Calculated properties

* tetragonal ordered Hf0.5Zr0.5CuSi2 (P4mm), biaxially strained by +2% in the (001) plane: DFT-PBEsol density of states within about 0.2 eV of the Fermi level 0.406 states/eV per atom
* M'-gadolinium tantalate: DFT-PBEsol largest spin moment on one atom 6.784 μB
* orthorhombic ordered Hf0.5Zr0.5O2 (Pmmn), +3% axial strain in the [010] direction: BLYP theoretical smallest direct gap 4.051 eV
* orthorhombic KCO2 (Pbam), +3% shear, axes [010] and [001]: DFT-r2SCAN theoretical smallest direct gap 3.166 eV